First-principles data

1. tetragonal InAl2P2Sb (I-4m2): sX-LDA calculated Eg (direct) 1.158 eV
2. hexagonal Cd3SSe2 (P6_3mc): PBEsol calculated Eg (direct) 0.606 eV
3. Rb2TiBr4I2 (C2/m), (010) surface, 7.5 Å film: N12-SX calculated Eg (direct) 2.478 eV
4. orthorhombic Sr2HfTe4 (Pbam), (010) slab, 19.7 Å film: HSE06 calculated Eg (direct) 1.335 eV
5. SrAgBi (F-43m), (110) surface, 10.0 Å film: r2SCAN+D3(BJ) calculated Eg (direct) 0.465 eV
6. PdSeICl (P-1): SCAN+rVV10 calculated Eg (direct) 1.016 eV
7. KHI2 (I4/mcm), (100) surface, 11.8 Å film: vdW-DF3-opt1 calculated Eg (direct) 3.837 eV
8. trigonal Mg2Al2Se5 (P-3m1): HSE12s calculated Eg (direct) 2.265 eV
9. Pd2Se3 (Cmcm), sheet, 1 layer: evGW0@r2SCAN calculated Eg (direct) 1.739 eV
10. BaLaNO (Pca21), (100) surface, 11.1 Å film: HISS calculated Eg (direct) 1.688 eV
11. orthorhombic RbNa2AuO2 (Pnnm), (001) slab, 10.1 Å film: r2SCAN+SOC calculated Eg (direct) 1.224 eV
12. monoclinic Ag2CdGeSeTe3 (Cm), (010) slab, 4.4 Å film: HSE06 calculated Eg (direct) 2.079 eV